Calculated properties

Within r2SCAN, BiAgCuF8 (Cm) is found to have a largest atomic spin magnetic moment of 0.783 Bohr magnetons.

Within MN15-L, InPt2Cr (P4/mmm) ((001) biaxial strain, ε = +1.2%) is found to have a largest atomic spin magnetic moment of 4.021 Bohr magnetons.

BaCoO2 (Cmme) (+0.75% biaxial strain in the (010) plane) was studied in HSE06, where its largest atomic spin magnetic moment equals 2.611 Bohr magnetons.

Within LDA (VWN)+U, CrCuSrS3 (P2_1/m) (↑↑↓↓) is found to have a largest atomic spin magnetic moment of 2.890 Bohr magnetons and a total energy with respect to the solution started from parallel spins of 43.71 meV per Cr atom.

Within LDA+U, hexagonal triuranium octoxide is found to have a largest atomic spin magnetic moment of 0.602 Bohr magnetons.

Within PBEsol, Hg2Mn2MgTe5 (Cm) (ferromagnetic order) is found to have a largest atomic spin magnetic moment of 4.211 Bohr magnetons.

Within PBEsol, MnMg2N3 (P-1) is found to have a largest atomic spin magnetic moment of 0.941 Bohr magnetons.

Within rev-vdW-DF2, CrSCl (chromium sulfide chloride) (P3m1) (pressure: 6 GPa) is found to have a largest atomic spin magnetic moment of 2.870 Bohr magnetons, an E_MAE (easy axis > 0) of 0.014 meV/atom, a uniaxial magnetocrystalline anisotropy constant K_u (positive for easy axis) of 0.132 MJ/m³ and an orbital contribution to the magnetic moment of the most magnetic element of -0.015 Bohr magnetons.

Within HSE06, Cr5CuSe8 (F-43m) ((001) biaxial strain, ε = -1.2%) is found to have a largest atomic spin magnetic moment of 3.540 Bohr magnetons.

ErSeI (Pmmn) (+1% (001) biaxial strain, out-of-plane dimension fixed) was studied in r2SCAN+D3(BJ) (remark: not the ground state), where its largest atomic spin magnetic moment equals 2.850 Bohr magnetons.

Ni2AgAsO6 (R3) ((10-11)-layered antiferromagnetic order) was studied in r2SCAN, where its largest atomic spin magnetic moment equals 1.639 Bohr magnetons and its total energy relative to the FM-initialised calculation equals 5.76 meV per Ni atom.

Within LDA, MoCs2F5 (P4/mmm) is found to have a largest atomic spin magnetic moment of 2.368 Bohr magnetons.